An ultrathin sheet of ordered Al0.375Ga0.625Te0.25Se0.25S0.5 was studied in GGA-PBE, where its energy of mixing from Al4TeSeS2 and Ga4TeSeS2 as such sheets equals -3.434 meV/atom.